Calculated properties

Compound	Symmetry	Case	Functional	Remark	Result	observed
corundum-type indium oxide	-	N_O, 8.33% N doping	r2SCAN	-	lattice parameter a 5.546 Å; lattice parameter c 14.62 Å; avg. dopant–NN distance (4 neighbors) 2.243 Å; lattice volume change on a per-atom basis 1.006 %	-
CoPtCu	P3m1	-	PBE	-	net magnetization 0.67 μB per atom	-
Hf2TiS6	C2/m	sheet, 1 layer	LDA	-	E_vac − E_CBM 5.82 eV	-
Cd2Zn3S3Se2 (11-20)	R3m	7.9 Å thick	LDA	-	computed bandgap 1.97 eV	-
bismuth telluride	R-3m	2D sheet, N = 2 layers	MACE-MPA-0+D3(BJ) (machine-learned potential)	-	cleavage energy 0.48 J/m^2	-
CoAl2 (11-20)	P-3m1	4.1 Å thick	PBEsol	-	workfunction 4.23 eV	-
Cs2HF (11-20)	R-3m	4.4 Å thick	HSE06@PBE	-	computed smallest direct gap 3.200 eV	-
PdNiGe	Pmn21	-	PBEsol	-	formation energy -0.40 eV/atom	-
Os2P2NCl	Pc	-	PET-OMAD-S (machine-learned potential)	-	formation energy 0.03 eV/atom	-
dolomite-type MgB2SnO6	-	Si_B, 25% Si doping	PBE	doubtful	net spin magnetization integrated over the cell 0.438 μ_B; maximum site-projected spin moment 0.170 μ_B	-
ZrTiVN3	P3m1	neutral Va_N (next to 3 V and 3 Zr), 24-atom host supercell	LDA	-	N(E) within ~0.4 eV of E_F 0.496 states/eV per atom	-
zirconium diselenide	P-3m1	Sb_Se, 1-in-18 doping, with +0.75% equibiaxial strain parallel to (0001)	HSE06	doubtful	net spin magnetization integrated over the cell 1 μ_B	-
L12-ordered Au3Cu	-	-	PBE	-	computed bandgap 0.00 eV	band gap 0 eV (ordered L1_2, metallic, no gap)
manganese distannide (1 0 1)	I4/mcm	6.2 Å thick	PBE	-	net magnetization 0.91 μB per atom	-
Pb2TeS (1 1 0)	P4/mmm	9.4 Å thick	rev-vdW-DF2	-	computed bandgap 0.16 eV	-
BaSnS2	P21/c	-	HSE06@PBE	-	computed bandgap 2.33 eV	band gap 2.4 eV (monoclinic)